Calculated properties

[GGA-PBEsol] SnSi4Ge5 (space group I-4m2), neutral Sn-on-Si antisite (site 1 of 2), 30-atom cell: calculated energy of the lowest unoccupied state relative to the highest occupied state = 0.093 eV
[GGA-PBEsol] NiSi3P4 (space group I-42m), neutral Ni_Si (site 2 of 2), 32-site supercell: calculated energy of the lowest unoccupied state relative to the highest occupied state = 0.000 eV
[DFT-LDA] Sn3SeTe2 (space group P-3m1), N_Se, site fraction 1/4: calculated energy of the lowest unoccupied state relative to the highest occupied state = 0.000 eV
[PBE0] InScN2 (space group P3m1), Ti_In (site 1 of 3), site fraction 1/9: calculated energy of the lowest unoccupied state relative to the highest occupied state = 0.000 eV
[SCAN] Sn2Zr2S5Se3 (space group Cm), neutral v_S (site 3 of 3), 24-site supercell: calculated energy of the lowest unoccupied state relative to the highest occupied state = 0.000 eV
[GGA-PBE] SrGaSnH (space group P3m1), Bi substituting for Sn, 1 in 9: calculated energy of the lowest unoccupied state relative to the highest occupied state = 0.000 eV
[r²SCAN] WO3 (space group Pm-3m), N substituting for O, 16.7% N: calculated energy of the lowest unoccupied state relative to the highest occupied state = 0.000 eV
[GGA-PBE] WSTe (space group P-6m2): calculated energy of the lowest unoccupied state relative to the highest occupied state = 0.000 eV
[GGA-PBEsol] Mg4SiGe (space group P4/mmm), Bi substituting for Mg, 1 in 16: calculated energy of the lowest unoccupied state relative to the highest occupied state = 0.000 eV
[LDA (VWN)] Ge5Sn3 (space group P3m1): calculated energy of the lowest unoccupied state relative to the highest occupied state = 0.000 eV
[GGA-PBEsol] Ge9Si7 (space group P3m1), As substituting for Si (site 6 of 7), 1 in 21: calculated energy of the lowest unoccupied state relative to the highest occupied state = 0.000 eV
[PBE+D3(BJ)] BiSb3Te6 (space group P1), neutral Te vacancy (site 5 of 6), 30-atom cell: calculated energy of the lowest unoccupied state relative to the highest occupied state = 0.199 eV
[r²SCAN+D3(BJ)] Sb2SeTe2 (space group R3m), neutral Sb_Te (3-fold site), 35-site supercell: calculated energy of the lowest unoccupied state relative to the highest occupied state = 0.000 eV
[rVV10] W4SeTe7 (space group Cm), Sb_Te (site 4 of 7), 7.14% Sb doping: calculated energy of the lowest unoccupied state relative to the highest occupied state = 0.000 eV
[PBE+D3] Mg3Sb2 (space group P-3m1), Li substituting for Mg (7-fold site), 1 in 18: calculated energy of the lowest unoccupied state relative to the highest occupied state = 0.000 eV
[GGA-PBEsol] WSeS (space group P3m1), Bi_Se (site 3 of 3), 16.7% Bi doping: calculated energy of the lowest unoccupied state relative to the highest occupied state = 0.000 eV
[GGA-PBE] Zn3Cd2MgO6 (space group P3m1), Fe_Zn (site 2 of 3), site fraction 1/9 (remark: doubtful: the moment doesn't fit the electron count, so bands are partly filled on this k-mesh): calculated energy of the lowest unoccupied state relative to the highest occupied state = 0.000 eV
[DFT-LDA] Si7Ge (space group P-43m), neutral v_Ge, 32-site supercell: calculated energy of the lowest unoccupied state relative to the highest occupied state = 0.000 eV
[GGA-PBEsol] AuCa2N (space group P2_1/m), C_N, site fraction 1/8 (remark: doubtful: the moment doesn't fit the electron count, so bands are partly filled on this k-mesh): calculated energy of the lowest unoccupied state relative to the highest occupied state = 0.000 eV
[DFT-LDA] AlGa3N2P2 (space group P3m1), neutral v_N (next to 4 Ga), 32-site supercell: calculated energy of the lowest unoccupied state relative to the highest occupied state = 0.000 eV
[HSE] Sn2GeSSe5, Sb_Sn (next to 2 S and 4 Se) in a sheet, site fraction 1/6: calculated energy of the lowest unoccupied state relative to the highest occupied state = 0.412 eV, maximum spin magnetic moment on a single atom = 0.158 μ_B
[DFT-LDA] Ga2In4P3As3 (space group P1), neutral v_In (site 1 of 4), 24-site supercell: calculated energy of the lowest unoccupied state relative to the highest occupied state = 0.000 eV
[HSE] CrSiTe3 (space group R-3), Bi_Si, site fraction 1/6 (remark: doubtful: the moment doesn't fit the electron count, so bands are partly filled on this k-mesh): calculated energy of the lowest unoccupied state relative to the highest occupied state = 0.000 eV, total spin magnetic moment of the cell = 17.5 μ_B, maximum spin magnetic moment on a single atom = 3.422 μ_B
[r²SCAN+rVV10] Sb2Se2Te (space group R-3m), neutral Sb_i, 35-site supercell: calculated energy of the lowest unoccupied state relative to the highest occupied state = 0.000 eV